First-principles data

LaHfPd2Ga2 (space group P-3m1) was studied in GGA-PBEsol, where its mean density of states in a window of roughly ±0.2 eV centred on EF equals 0.842 states/eV per atom, its direction-averaged Drude plasma frequency equals 3.846 eV, its ab-plane unscreened plasma frequency equals 4.052 eV, its Drude ħω_p (c-axis component) equals 3.398 eV, its ρ × λ (directional average) equals 13.95 10⁻¹⁶ Ω m² and its ρλ perpendicular to the c-axis equals 13.96 10⁻¹⁶ Ω m².
Within r2SCAN+D3(BJ), KNa5H4F2 (space group Cm) (remark: doubtful: it includes the strain energy of another functional's geometry) is found to have an energy of mixing ΔE_mix (reference states: K₃H₂F and Na₃H₂F, both in space group P3̄m1) of 26.66 meV/atom.
Within HSE, MgGa2As2O7 (space group R32) is found to have a D_calc of 4.273 g/cm3, an avg. NN distance rNN of 1.821 Å, a lattice parameter a of 5.044 Å, a unit-cell parameter c of 22.52 Å and an average nearest-neighbor distance at the 6-coordinate Mg site of 2.213 Å.
LaZnSi (space group P4/nmm) was studied in PET-OMAD-S (machine-learned potential) (remark: without LO-TO splitting), where its highest phonon wavenumber at q = 0 (without LO–TO splitting) equals 265 cm^-1.